Compound; Symmetry; System; Method; Remark; Result
Ba2ScAuO4; P4/mmm; -; DFT (r2SCAN); -; "lowest zone-center optical phonon frequency (negative if imaginary) 71.05 cm⁻¹; ε∞ (isotropic average) 4.515; n∞ (orientational average) 2.125; double refraction (ne − no) 0.131"
Hf4CN3; Cmmm, orthorhombic; -; DFT (r2SCAN); -; "volumetric mass density 13.48 g cm⁻³; mean NN distance 2.265 Å; cell parameter a 6.448 Å; b-axis length 9.109 Å; cell parameter along the c axis 3.221 Å; mean distance between the hafnium site and the 6 closest atoms 2.278 Å"
Ru2Cu3; I4/mmm, tetragonal; -; MACE-MPA-0 (machine-learned potential); -; B0 181 GPa
BaCaZn; P4/nmm, tetragonal; -; PET-OMAD-S (machine-learned potential); -; "single-crystal elastic constant C44 11.03 GPa; Hill-averaged Poisson ratio 0.227; longitudinal acoustic velocity (polycrystalline average) 2.960 km/s; S-wave velocity of the polycrystalline material 1.759 km/s; ΘD (elastic) 178.8 K"
Sr3LaY3O9; R3, rhombohedral; -; DFT (r2SCAN); -; average electron effective mass 0.45 m_e
PtAu; P4/nmm, tetragonal; -; DFT (r2SCAN); -; "resistivity–mean free path product in the basal plane 7.369 10⁻¹⁶ Ω m²; c-axis resistivity scaling figure of merit (ρ0λ) 12.99 10⁻¹⁶ Ω m²"
PbGe3O8; R-3, rhombohedral; -; DFT (PBEsol); -; "Hill shear modulus 105.3 GPa; modulus of elasticity (Hill average) 268.9 GPa; largest normal-mode wavenumber at the simulation cell's Brillouin-zone center 733.7 cm⁻¹; Hill-averaged Poisson ratio 0.278; longitudinal acoustic velocity (polycrystalline average) 6.592 km/s; S-wave velocity of the polycrystalline material 3.658 km/s"
YInSi2O7; C2, monoclinic; -; DFT (LDA); -; directional harmonic mean hole mass ⟨1/mh*⟩⁻¹ 2.553 m_e
AsVO4; I41/amd, tetragonal; -; DFT (PBEsol); -; ΔHf -1.73 eV/atom
Sn4GeS5; R-3m, rhombohedral; -; MACE-MPA-0 (machine-learned potential); -; lowest zone-center optical phonon frequency (negative if imaginary) -57.34 cm⁻¹
Ta8Si3C; P422; -; hybrid DFT (HSE06); without LO-TO splitting; highest Γ-point phonon frequency 480 cm⁻¹
CaLaIrCu; Amm2, orthorhombic; -; MACE-MPA-0 (machine-learned potential); without LO-TO splitting; highest Γ-point phonon frequency 165 cm⁻¹
VMoNi10; P-1, triclinic; -; DFT (r2SCAN); -; "electronic density of states near the Fermi level (within about 0.4 eV) 1.024 states/eV per atom; largest normal-mode wavenumber at the simulation cell's Brillouin-zone center 291.7 cm⁻¹; formation energy referenced to the C2/m phases of VNi5 and MoNi5 0.518 meV/atom"
ZrTe2; C2/m; -; DFT (PBEsol); -; "electronic density of states near the Fermi level (within about 0.2 eV) 0.314 states/eV per atom; Hill shear modulus 27.92 GPa; modulus of elasticity (Hill average) 67.31 GPa; Hill-averaged Poisson ratio 0.205; longitudinal acoustic velocity (polycrystalline average) 3.388 km/s; S-wave velocity of the polycrystalline material 2.063 km/s"
CsRbCdZnF6; F-43m; -; DFT (r2SCAN); -; average electron effective mass 0.44 m_e
Cs5ClI4; Immm, orthorhombic; -; hybrid DFT (HSE06); -; calculated bandgap energy 4.89 eV
Zr2Ru; P-3m1, trigonal; on the lattice of Ta2Ru; hybrid DFT (HSE06); -; electronic density of states near the Fermi level (within about 0.2 eV) 0.868 states/eV per atom
Ta2MoPd; P4/mmm; -; DFT (PBEsol); -; "single-crystal elastic constant C13 177.9 GPa; single-crystal elastic constant C33 303.4 GPa; single-crystal elastic constant C44 79.63 GPa; unscreened plasma energy averaged over polarisation directions 5.420 eV; ab-plane unscreened plasma frequency 5.094 eV; Drude plasma frequency for light polarized along c 6.018 eV"
Sc2Zn; I4/mmm, tetragonal; -; DFT (LDA); -; "electronic density of states near the Fermi level (within about 0.2 eV) 1.440 states/eV per atom; average vF 1.766 10⁵ m/s"
Cs2PoBrCl5; I4mm; +1% biaxial strain in the (100) plane; DFT (r2SCAN); without LO-TO splitting; highest Γ-point phonon frequency 275 cm⁻¹
Mg3Zn3S2Se4; Cm, monoclinic; -; DFT (r2SCAN); -; ΔHf -1.21 eV/atom
InAlSb2; I-42d, tetragonal; -; DFT (PBEsol); -; cell volume per atom 31.6 Å³ per atom
Hf2PdSb3; P-4m2, tetragonal; -; DFT (PBEsol); -; cell volume per atom 21.5 Å³ per atom
T′-La2CuO4; I4/mmm; +2% biaxial strain in the (001) plane, other dimensions held; PET-OMAD-S (machine-learned potential); -; "strain energy 11.73 meV/atom; avg. in-plane stress (+ = tension) 6.191 GPa"
FeCoS2; P-4m2, tetragonal; -; LAK; -; "electronic density of states near the Fermi level (within about 0.2 eV) 0.357 states/eV per atom; average vF 4.355 10⁵ m/s"
Mg2IrAl3; R-3m, rhombohedral; -; DFT (r2SCAN); -; bulk resistivity at room temperature 20.8 μΩ-cm
Na2YAgI2Br4; P1, triclinic; -; hybrid DFT (HSE06); doubtful: the cell and its end members may not have kept one structure; formation energy referenced to the R3 phases of Na2YAgI6 and Na2YAgBr6 -0.631 meV/atom
Ga4AlAs3N2; C2, monoclinic; at 4 GPa; DFT (r2SCAN); -; calculated lowest direct bandgap 1.241 eV
ZnMoN2; P63/mmc; +0.75% biaxial strain in the (10-10) plane; DFT (LDA); -; calculated lowest direct bandgap 1.531 eV
GaBNAs; P-6m2, hexagonal; -; rev-vdW-DF2; -; "Hill shear modulus 41.05 GPa; modulus of elasticity (Hill average) 102.8 GPa; single-crystal elastic constant C11 371.0 GPa; single-crystal elastic constant C12 128.1 GPa; single-crystal elastic constant C13 2.63 GPa; single-crystal elastic constant C33 24.88 GPa"
Al3GaTeSe2S; Pm, monoclinic; -; HSE06+D3(BJ); -; cell volume per atom 24.5 Å³ per atom
Sb3GaN4; P3m1; -; DFT (r2SCAN); -; lowest zone-center optical phonon frequency (negative if imaginary) 49.45 cm⁻¹